We ran PBEsol ΔSCF on HSE06 geometries on a Si atom (bonded to 3 O at 1.61 to 1.72 Å; 1.4 Å from the defect's centre; 6.5 Å into the amorphous SiO2 from the interface) at an O vacancy (charge 0; 5.9 Å into the amorphous SiO2 from the interface) in a stack of a-Al2O3-coated a-SiO2 (remark: atoms' shifts narrowly missed their lab check; one small model of the interface; the frozen core made Si's shifts 12% too large in test molecules) and found that its Si 2p core-level shift relative to the same atom in the defect-free structure is -0.85 eV, its initial-state term of ΔEB(Si 2p) relative to the same atom in the defect-free model is -0.12 eV and its screening part of the defect-induced Si 2p core-level shift (same atom, with vs. without the defect) is -0.73 eV.

When Ti on Si's site in a stack of amorphous SiO2 between TiN(001) electrodes with 1.7 more O per nm² (2.1 Å from the electrode's outer plane at interface 1, at a site bonded to 1 N + 3 O, 8.6×10¹³ per cm²) is calculated with PBEsol (remark: one site in one model; not checked against measurements), the formation energy at the electrode's Fermi level (against hcp Ti and Si) is -1.45 eV.

When the step in which adsorbed CH2CHCHCH2 and adsorbed O react to give adsorbed CH2CHCHCH and adsorbed OH on Ru(0001) is calculated with harmonic transition-state theory on optB88-vdW//rev-vdW-DF2 (remark: the same calculation in rev-vdW-DF2 missed its lab check on barriers), the log10(kf/s⁻¹) at 200 °C, per site at unit coverages is -1.5, the log10(kf/s⁻¹) at 300 °C, per site at unit coverages is 1.1, the log10(kf/s⁻¹) at 400 °C, per site at unit coverages is 2.9 and the 300 °C reverse rate constant per site at unit coverages, log10(k/s⁻¹) is 4.3.

We ran r2SCAN on an interstitial O2 molecule in amorphous In-Ga-Zn oxide (In:Ga:Zn = 2:3:1) (charge -2, as a peroxide ion, with O bonded to Ga at 1.97 Å, In at 2.20 Å, and O bonded to Ga at 1.97 Å, Ga at 2.10 Å, In at 2.51 Å) (remark: a learned potential made the glass) and found that its length of the O-O bond is 1.472 Å, its maximum harmonic wavenumber ν̃_max of the defect atoms, host held fixed is 879 cm-1 and its ⟨q_Bader⟩ of those O atoms is -0.73 e.

We ran ωB97M-V//ωB97X-D3(BJ) on the fragmentation of gas-phase Zr(OH)3⁺ to OH⁺ and neutral Zr(OH)2 (remark: not checked against measurements; a ground state's spin is unsure) and found that its dissociation energy at 0 K is 12.40 eV.

We ran HSE06 on interstitial H in amorphous InGaZnO4 of low density (5.53 g/cm³) (remark: a learned potential made the glass; not checked against measurements; the RPA puts such levels lower in energy) and found that its between-sample standard deviation of the +1/-1 thermodynamic transition level, with each charge state at its energetically most favorable site and the -1 state restricted to the hydride is 0.10 eV.

When N on O's site in amorphous In-Ga oxide (In:Ga = 1:2) (at an O site originally bonded to Ga at 1.90 Å, Ga at 1.90 Å, Ga at 1.97 Å, In at 2.54 Å, Fermi level at the conduction band minimum, against ½N2 and ½O2) is calculated with r2SCAN (remark: a learned potential made the glass; not checked against measurements, and a related check on crystals missed; one site in one model), the E^f (q = +1) is 5.79 eV and the E^f (q = -1) is 3.20 eV.

We ran r2SCAN ΔSCF on r2SCAN+rVV10 geometries on a Mo atom (in ClMoO2; bonded to 2 O and Cl, and to 2 N and Ga of the surface) of the adsorbed product of the step MoO2Cl2 → MoO2Cl* + Cl* on clean (10-10)-oriented GaN surface (surface concentration Γ = 1.01 nm⁻²) (remark: its lab check passed, but had no case like this; its calibration, in a metal, may not carry over; the product may have lower forms; less sure, as electrons probably drifted into a level that the hole pulls down; functionals disagree widely; less sure for a transition metal in a compound) and found that its Mo 3d5/2 core ionization energy (relative to the vacuum level of the surface with no adsorbate, calibrated using one experimental peak) is 236.68 eV.

We ran r2SCAN ΔSCF on r2SCAN+rVV10 geometries on a Ga atom (in C2H6GaO; bonded to O and C, and to 2 O of the surface) of the adsorbed product of the step O-GaEt2* + H2O → O-GaEt(OH)* + C2H6 (earlier: GaEt3 binds at O-H and loses Et as C2H6) on hydroxylated wurtzite ZnO(0001) with a bridging OH density of 5.6 × 10¹⁴ cm⁻² (surface concentration Γ = 0.92 nm⁻²) (remark: its lab check passed, but had no case like this; the slab has an unscreened polarization field; the slab's own field lowers the top's lines by roughly 0.2 eV against the substrate's; its calibration, in a metal, may not carry over; the product may have lower forms) and found that its Ga 2p3/2 core ionization energy (relative to the vacuum level of the surface with no adsorbate, calibrated using one experimental peak) is 1120.18 eV.

We ran a collision-limit estimate on r2SCAN-D4//PBE0-D3(BJ) on the gas-phase reaction AlF → Al + F (remark: not checked against measurements) and found that its maximum possible log10 k∞ at 200 °C, k∞ in s⁻¹ is -57.4, its maximum possible log10 k∞ at 300 °C, k∞ in s⁻¹ is -44.6 and its maximum possible log10 k∞ at 400 °C, k∞ in s⁻¹ is -35.6.

When the reaction Ti(N(CH3)2)2Cl2* → Ti(N(CH3)2)Cl2* + N(CH3)2* on Al-terminated γ-TiAl(110) is calculated with rev-vdW-DF2, the Ti-N separation at the saddle point for the dissociating bond is 3.49 Å, the imaginary frequency of the transition state (magnitude, rigid slab) is 102 cm-1, the q_ads(TS), net Bader charge is -1.78 e and the ZPE difference between transition state and initial state is -0.06 eV.

We ran harmonic transition-state theory on rev-vdW-DF2 on the decomposition of surface-bound SiBr2CH3 to surface-bound SiBrCH3 and bromine adatom on Mo(110) (remark: this method missed its lab check on barriers; a reactant or product has no intact minimum; further bonds break past the saddle) and found that its log10 of the forward rate coefficient in s⁻¹ at 200 °C is 11.1, its log10 of the forward rate coefficient in s⁻¹ at 300 °C is 11.3 and its log10 of the forward rate coefficient in s⁻¹ at 400 °C is 11.5.

We ran ωB97M-V//r2SCAN+rVV10 on Pt(MeCp)Me3 adsorbed on Si0.5Ge0.5(100), with OH on each dimer's Si and H on its Ge, on alternate sides of the row (molecular adsorption, coverage 0.82 nm⁻²) (remark: not checked against measurements; one random arrangement of the alloy) and found that its electronic adsorption energy ΔE_ads, exothermic negative is -0.83 eV.

We ran ωB97X-D3(BJ) on the gas-phase abstraction Rh(EtCp)(chd) + H → Rh(cyclo[C(CHCH3)CHCHCHCH])(chd) + H2 (chd: 1,3-cyclohexadiene) and found that its ΔS of reaction at 1 bar and 298 K is 36.0 J/(mol K) and its vibrational zero-point term in ΔrH is -11.9 kJ mol⁻¹.

We ran rev-vdW-DF2 on r2SCAN+rVV10 geometries on the reaction Si-O + H2O → Si-OH + H-O of one molecule with one Si-O bond in fluorosilicate glass (SiOF) with 7% F (modelled as Si36F8O68) (at one 1.63 Å bond picked for a low transition state and for a low product, with the attacked Si bonded to 4 O, and the leaving O to 2 Si at an angle of 123° to the bond) (remark: not checked against measurements; the glass is a bond-switching model) and found that its relative energy ΔE of the reactant complex (free gas + empty glass = 0) is -0.28 eV.

We ran harmonic transition-state theory on RPBE//rev-vdW-DF2 on the reaction Rh(acac)(CO)2* → Rh(acac)(CO)* + CO* on Rh(111) precovered with 5.1 H per nm² (1.57 nm² cell, acac: acetylacetonate) (remark: may be too fast, as any rise to the separated fragments isn't counted) and found that its log10 of the forward rate coefficient in s⁻¹ at 200 °C is 10.2, its log10 of the forward rate coefficient in s⁻¹ at 300 °C is 10.7, its log10 of the forward rate coefficient in s⁻¹ at 400 °C is 11.1 and its common logarithm of the reaction probability per surface collision from the gas phase at 300 °C, layer blocking not included is -2.6.

We ran r2SCAN+rVV10 on HfCl4 adsorbed on a full inhibitor layer of pyrrole (bound by pyrrole → C4H4N* + ½ H2; 4.0 per nm²) on clean copper (111) surface (1.48 nm² surface unit cell) (remark: not checked against measurements; the inhibitors move aside, over an unknown barrier) and found that its energy of molecular adsorption, with negative values meaning bound is -1.21 eV.

We ran LAK + Boltzmann transport on thin melt-quenched SiC liner on bcc Mo(110) (film areal density 45×10¹⁴ cm⁻², averaged over 2 structural models, A = 112 Å²) (remark: the same calculation in r2SCAN missed its lab check; a learned potential made the layer) and found that its complement of the specularity parameter, 1 - p (0 for specular scattering) is 0.734, its excess resistivity × film thickness per surface, thick-film limit, mean over current directions is 7.99 μΩ cm nm, its (ρ_film − ρ0)·t/2 for a thick film with two identical surfaces, j ∥ [001] is 9.87 μΩ cm nm and its (ρ_film − ρ0)·t/2 for a thick film with two identical surfaces, j ∥ [1-10] is 6.11 μΩ cm nm.

We ran HSE06 ΔSCF on r2SCAN geometries on interstitial H next to interstitial N in diamond cubic Si [Fd-3m] (charge 0, atom: N with 1 H at 1.02 Å and 2 Si at 1.70 to 1.71 Å, part of the defect) (remark: such values missed their lab check; one k-point can split like atoms by about 0.3 eV; r2SCAN's shift here is over 25% off that measured for like bonds) and found that its N 1s core-level shift with respect to N_Si in the -1 charge state is -0.03 eV.

We ran optB88-vdW//rev-vdW-DF2 on COH* → OH* + C* on the Si/Ti-terminated C54-TiSi2(131) surface (a < b < c) (remark: not checked against measurements; the surface itself rearranges) and found that its ΔE_rxn (species adsorbed separately) is -1.44 eV.

We ran r2SCAN on Sb on Al's site in α-Al2O3 [R-3c] (charge 0) (remark: such values missed their lab check, which had only other elements) and found that its initial-state Al 2p BE shift vs. the perfect crystal (avg. of 4 atoms, 2.9 Å from defect center) is 0.05 eV.

We ran scalar-relativistic ωB97M-V on a free pair of neutral magnesium and iodine atoms (lowest-lying state found, classical elastic scattering, repulsive part of the interaction, vs. relative kinetic energy) (remark: not checked against measurements) and found that its σMT(E = 100 eV) is 4.01 Å², its σMT(E = 300 eV) is 2.33 Å², its σMT(E = 1000 eV) is 1.18 Å² and its σMT(E = 3000 eV) is 0.550 Å².

We ran ωB97M-V//ωB97X-D3(BJ) on the gas-phase electron-impact dissociative ionization e + GaF2Br → GaF2⁺ + Br + 2e (remark: not checked against measurements) and found that its 0 K thermochemical limit for the reaction is 12.72 eV.

We ran r2SCAN on cleavage on the (110) plane of CoSi2 [Fm-3m] (fluorite-type structure) (remark: this method missed its lab check; leaves out plastic flow and lattice trapping) and found that its mode I critical stress intensity factor from the Griffith criterion, minimized over crack-front directions is 0.92 MPa m^0.5 and its maximum Griffith mode-I fracture toughness over crack-front directions is 0.99 MPa m^0.5.

When wurtzite AlN co-doped with Zn (4.17% of cation sites) and Sn (4.17% of cation sites) (fully relaxed, single Al44Zn2Sn2N48 SQS) is calculated with r2SCAN+rVV10 (remark: the same calculation in HSE06 missed its lab check), the computed bandgap energy (counting any defect levels) is 3.66 eV.

When gaseous TaFCl3⁺ (singlet, cation of: trichlorofluorotantalum) is calculated with ωB97X-D3(BJ), the internuclear separation R(Ta–F) is 1.811 Å, the distance from central Ta to ligand Cl is 2.201 Å, the Cl–Ta–Cl interatomic angle is 109 deg, the Cl-Ta-F bond angle (min.) is 109 deg and the widest Cl–Ta–F angle is 110 deg.

We ran HSE06 on a Si vacancy near the interface of pseudomorphic Si0.5Ge0.5 on Si(001) (2.1 Å into the Si0.5Ge0.5 from interface 1, at a site bonded to 2 Ge + 2 Si, Fermi level at the VBM of Si0.5Ge0.5, against Si) (remark: one site in one model; not checked against measurements) and found that its defect formation energy E_f for q = -1 is 3.64 eV and its defect formation energy E_f for q = -2 is 4.06 eV.

When an O vacancy with added N (charge -1; 2.6 Å into the amorphous Al2O3 from the interface; nearest its centre are N at 0.0 Å, Al at 1.8 Å and Al at 1.9 Å) in a stack of a-Al2O3-coated a-InGaZnO4 is calculated with PBEsol on HSE06 geometries (remark: atoms' shifts narrowly missed their lab check; one small model of the interface; includes a wider rearrangement of the stack), the initial-state contribution to the defect-induced O 1s binding-energy shift ΔEB of an individual atom 3.2 Å from the defect center (algebraically higher of 2 distinct shifts at that distance) is 0.43 eV, the defect-induced initial-state Al 2p core-level shift for one atom 3.2 Å from the defect center is -0.23 eV and the defect-induced initial-state O 1s core-level shift for one atom 3.7 Å from the defect center is 0.24 eV.

When the gas-phase ion-pair formation e⁻ + Se(NMe2) → Se⁻ + NMe2⁺ + e⁻ is calculated with B2GP-PLYP-D3(BJ)//ωB97X-D3(BJ) (remark: not checked against measurements; a ground state's spin is unsure; the ion is taken intact, though it has a lower isomer), the 0 K thermochemical limit for the reaction is 9.37 eV.

We ran r2SCAN+rVV10 on a free-standing (110) film of 4 cation layers cut from rutile (P42/mnm) TiO2 (2×1 cell, with 1 NH3 taken up on each face per 38 Å² cell) (remark: not checked against measurements) and found that its average M–NH3 bond length for surface NH3 coordinated to 1 cation is 2.27 Å, its mean net Bader charge of NH3 attached to 1 cation at the surface is 0.10 e, its average bond length d_avg of surface O coordinated to 2 metal atoms is 1.84 Å, its ⟨q_Bader⟩ of surface O_2c is -1.08 e, its average bond length d_avg of surface O coordinated to 3 metal atoms is 1.97 Å and its ⟨q_Bader⟩ of surface O_3c is -1.21 e.

We ran PBEsol on Ga on Ni's site in NiAl [Pm-3m] (remark: not checked against measurements) and found that its defect formation energy relative to the lowest-energy Ga site at the Ni-rich limit where a native defect becomes spontaneous is 2.33 eV, its defect formation energy relative to the lowest-energy Ga site at the Al-rich limit where a native defect becomes spontaneous is 0.34 eV and its E_f − E_f,min for Ga sites at mid-range chemical potentials is 1.33 eV.

We ran HSE06 on r2SCAN geometries on a Zn atom (bonded to 5 O; 2.85 Å from the defect) at interstitial H (charge -1; as H on metal; nearest metals Zn at 1.8 Å, In at 1.8 Å, Ga at 2.6 Å, Zn at 2.9 Å and Zn at 3.0 Å) in amorphous In-Ga-Zn oxide (In:Ga:Zn = 1:3:2) (remark: such values missed their lab check; a learned potential made the glass; usually not the lowest form at this charge) and found that its C_Q(⁶⁷Zn) is -21.0 MHz.